- InZn2LiTe4 (I-42m): HSE06+D3 formation energy -0.61 eV/atom
- V2C (P-3m1): r2SCAN net magnetic moment 0.00 μB/atom
- Be2SnGeAs4 (I-4): r2SCAN lattice thermal conductivity along a at 300 K by the Boltzmann equation in r2SCAN 31.72 W/(m K), lattice thermal conductivity along b at 300 K by the Boltzmann equation in r2SCAN 31.72 W/(m K), lattice thermal conductivity along c at 300 K by the Boltzmann equation in r2SCAN 26.57 W/(m K), free path beyond which half of the heat is carried at 300 K by the Boltzmann equation in r2SCAN 290.0 nm, mean lattice thermal conductivity with one isotope of each element at 300 K by the Boltzmann equation in r2SCAN 31.63 W/(m K), share of the heat-carrying phonons' scattering that is by four-phonon collisions at 300 K by the Boltzmann equation in r2SCAN 6.4 %
- V3NbO8 (Amm2): HSE06 formation energy -2.67 eV/atom